DFT results

| formula | space group | case | method | result | observed |
|---|---|---|---|---|---|
| Hf3ZrGe4Sb4 | I4mm | - | GGA-PBEsol | bulk modulus 111 GPa | - |
| NaSnS2 | R-3m, no. 166 | - | HSE | heat of formation -0.70 eV per atom | - |
| Sn2Se | P63/mmc, no. 194 | - | r²SCAN+SOC | calculated Eg 0.00 eV | - |
| bismuthinite (Bi2S3) | - | +3.6% shear deformation between [010] and [100] | DD-RSH-CAM | calculated direct band gap 2.166 eV | Bi2S3 (Pnma): smallest direct gap = 1.7 eV (electrodeposited film) |
| ordered Mg0.8Cd0.2Te | I-4m2, no. 119 | - | r²SCAN | elastic stiffness coefficient c13 32.80 GPa; elastic stiffness coefficient c33 48.64 GPa; elastic stiffness coefficient c44 19.43 GPa; Hill-averaged Poisson ratio 0.339; longitudinal wave speed cL in a polycrystal 3.708 km s⁻¹; transverse wave speed cT in a polycrystalline solid 1.830 km s⁻¹ | - |
| ScGa4AlAs6 | P3m1 | on the lattice of ScGa4AlP6 | r²SCAN | calculated direct band gap 1.772 eV | - |
| Sn2Ge5C | Cmm2, no. 35 | ε_biax = -0.8% in the (100) plane | SOGGA | mean atomic volume 21.8 Å³/atom | - |
| ScInAuAl | Pmmm | on the lattice of ScInGaAl | TM | D(E) averaged from about 0.2 eV below to about 0.2 eV above EF 0.425 states/eV per atom | - |